{"formula": "alpha-MoO3", "sg": "Pnma", "case": "Ta on Mo's site", "xc": "r2SCAN+rVV10 with HSE06 band edges", "remark": "further charges may be stable", "(2+/0) transition level above the valence band [eV]": 1.16, "(2+/0) transition level below the conduction band [eV]": 2.11, "acceptor ionization energy (0/-) [eV]": 1.40, "(0/-) acceptor level below the conduction band [eV]": 1.87}